Simulation summary

crystal; symmetry; functional; remark; DOS near E_F (about ±0.2 eV) [states/eV per atom]
MgCoNi2B; P4/mmm; r2SCAN meta-GGA; doubtful: the average over energy may be far from the value at the Fermi level itself, and can even change the other way; 0.353